Calculated properties

When rhombohedral Li₃Zn in R3̄m, no. 166 is calculated with r²SCAN, the transparency bandwidth above the lowest plasmon energy is 0.03 eV, the width of the photon-energy interval showing hyperbolic behaviour is 0.03 eV, the C* value in CIELAB colour space is 18, the L* value is 93, the redness (a*) is -8 and the b* (yellowness/blueness) is 16.